Simulation summary

Q: What does DFT-r2SCAN give for a v_N⁰ center in Hf₃ZrN₂ (hafnium zirconium nitride) (C2/m, No. 12)?
A: The formation energy of a vacancy of the most electronegative species is 4.10 eV and the total magnetic moment difference (cell with one vacancy minus perfect cell) is 0.00 μB.

Q: What does DFT-r2SCAN give for a v_C⁰ center in Hf₆C (hafnium carbide) (P-31m, No. 162)?
A: The formation energy of a vacancy of the most electronegative species is 1.96 eV and the total magnetic moment difference (cell with one vacancy minus perfect cell) is 0.00 μB.

Task: estimate the DFT-r2SCAN result for a v_Si⁰ center in Ti₃Si (titanium silicide) (P6₃/mmc, No. 194).
Answer: formation energy of a vacancy of the most electronegative species 4.16 eV and total magnetic moment difference (cell with one vacancy minus perfect cell) 0.00 μB

Task: estimate the DFT-HSE06 result for a neutral O vacancy in La2TiO5 (Pnma).
Answer: formation energy of a vacancy of the most electronegative species 5.65 eV and total magnetic moment difference (cell with one vacancy minus perfect cell) 0.00 μB

Q: What does DFT-r2SCAN give for a neutral C vacancy in Y4C7 (P21/c)?
A: The formation energy of a vacancy of the most electronegative species is 1.27 eV and the total magnetic moment difference (cell with one vacancy minus perfect cell) is 0.00 μB.

Task: estimate the DFT-r2SCAN result for a neutral N vacancy in HfZr3N (Pmn21).
Answer: formation energy of a vacancy of the most electronegative species 4.32 eV and total magnetic moment difference (cell with one vacancy minus perfect cell) 0.00 μB

Task: estimate the DFT-r2SCAN result for a Va_O⁰ center in VMgSi₂O₆ (C2/c, No. 15).
Answer: formation energy of a vacancy of the most electronegative species 5.83 eV and total magnetic moment difference (cell with one vacancy minus perfect cell) 0.00 μB

Q: What does r²SCAN+rVV10 give for a v_F⁰ center in K2NiF4-type MgRb₂F₄?
A: The formation energy of a vacancy of the most electronegative species is 6.95 eV and the total magnetic moment difference (cell with one vacancy minus perfect cell) is 1 μB.

Q: What does DFT-r2SCAN give for a v_N⁰ center in Y₂HfN₃ (yttrium hafnium nitride) (Immm, No. 71)?
A: The formation energy of a vacancy of the most electronegative species is 4.33 eV and the total magnetic moment difference (cell with one vacancy minus perfect cell) is 0.00 μB.

Q: What does DFT-r2SCAN give for a neutral N vacancy in Hf4CN3 (R-3m)?
A: The formation energy of a vacancy of the most electronegative species is 3.45 eV and the total magnetic moment difference (cell with one vacancy minus perfect cell) is 0.00 μB.

Task: estimate the DFT-r2SCAN result for a v_N⁰ center in Hf₃N (hafnium nitride) (R-3c, No. 167).
Answer: formation energy of a vacancy of the most electronegative species 3.91 eV and total magnetic moment difference (cell with one vacancy minus perfect cell) 0.00 μB

Q: What does DFT-r2SCAN give for a v_O⁰ center in CaHgO₂ (calcium mercury oxide) (R-3m, No. 166)?
A: The formation energy of a vacancy of the most electronegative species is 2.62 eV and the total magnetic moment difference (cell with one vacancy minus perfect cell) is 0.00 μB.